DFT results

Crystal & Space group & Functional & Remark & Bulk modulus [GPa] \\
\hline
Ge2S3Se & R-3m, #166 & PET-OMAD-S (machine-learned potential) & - & 56 \\
Mg3ZnO4 & P-43m & PBEsol+D3(BJ) & - & 132 \\
Nb2MoW3 & P3m1 & PET-MAD-S 1.6 (machine-learned potential) & - & 185 \\
SnGe2SeTe2 & P3m1, #156 & DFT-PBE & - & 33 \\
ScSbSe2Te & R3m, #160 & PET-OMAD-S+D3(BJ) (machine-learned potential) & - & 50 \\
Sn3Ge3N8 & P-6, #174 & SevenNet-l3i5 (machine-learned potential) & - & 114 \\
Cd2Zn3S4Se & R3m, #160 & Stillinger-Weber (force field) & - & 76 \\
Cd5S2Se2Te & Imm2 & PET-OMAD-S (machine-learned potential) & - & 51 \\
magnesium cadmium oxide MgCd3O4 & Pm-3m, #221 & PBE+D3(BJ) & - & 140 \\
WGeSi & Cmcm, #63 & PET-MAD-S 1.6 (machine-learned potential) & - & 190 \\
intermetallic AuInSn2 & P4/mmm, #123 & PET-OMat-S (machine-learned potential) & - & 54 \\
indium aluminum oxide InAlO3 & Cm, #8 & DFT-PBEsol & - & 174 \\
AgCuNiSn & Pmn21 & PET-OMat-S (machine-learned potential) & - & 111 \\
indium gallium phosphide In4GaP5 & Imm2, #44 & PET-OMAD-S (machine-learned potential) & - & 67 \\
aluminum indium gallium phosphide AlIn2Ga2P5 & I-4m2, #119 & PET-OMAD-S (machine-learned potential) & - & 73 \\
W2Mo3S3Se7 & Cm, #8 & PET-OMAD-S+D3(BJ) (machine-learned potential) & - & 75 \\
Ga4AlAs4Sb & Imm2, #44 & PET-OMat-S (machine-learned potential) & - & 57 \\
LaNbN2Cl2 & R3m, #160 & PET-OMat-S+D3(BJ) (machine-learned potential) & - & 46 \\
scandium indium aluminum nitride ScInAl2N4 & R-3m, #166 & DFT-PBE & - & 209 \\
intermetallic Ti3Nb3Bi2 & R32, #155 & SevenNet-0 (machine-learned potential) & - & 115 \\
lithium scandium bismuth sulfide Li2ScBiS4 & C2/m, #12 & DFT-PBE & - & 43 \\
Mg2CdZnS2O2 & Pm, #6 & DFT-PBEsol & - & 81 \\
Al4Sb3As & P-43m, #215 & DFT (LDA) & - & 60 \\
hafnium titanium chloride HfTiCl8 & P-1, #2 & SevenNet-0+D3(BJ) (machine-learned potential) & - & 13 \\
OsRuP4 & P21/c & DFT-PBEsol & - & 217 \\
scandium tantalum germanide ScTaGe4 & F222, #22 & DFT-PBEsol & - & 129 \\
copper indium aluminum oxide Cu2InAlO4 & P-6m2, #187 & SevenNet-0 (machine-learned potential) & - & 137 \\
NaLiH4O2Cl2 & Cmcm, #63 & SevenNet-0 (machine-learned potential) & - & 20 \\
Cs2BrI & P4/mmm & DFT-PBEsol & - & 14 \\
cesium erbium selenide CsErSe4 & P4/nbm, #125 & MACE-MPA-0 (machine-learned potential) & not the ground state & 38 \\
titanium platinum nickel germanide Ti2PtNiGe2 & R3m, #160 & MACE-MPA-0 (machine-learned potential) & - & 149 \\
hafnium titanium silicide HfTiSi4 & F222, #22 & SevenNet-l3i5 (machine-learned potential) & - & 149 \\